Formula  System  Functional  Remark  Shortest bond length Ru-Al [Å]  Longest bond length Ru-Al [Å]  Shortest bond length Ru-Ru [Å]  Longest bond length Ru-Ru [Å]  Bond length Ru-O (to the adsorbate) [Å]  Bond length Ru-N (to the adsorbate) [Å]
clean (110)-oriented RuAl surface  surface Ru atom (bonded to 6 Al and 4 Ru, and to O and N of the adsorbate; 0.1 Å above the adsorbate-free surface's top heavy atom) beside intact adsorbed Co(CO)3(NO), at a coverage of 1.00/nm²  r2SCAN+rVV10  at best metastable, as a reacted form is lower  2.56  2.71  2.90  3.08  2.13  2.21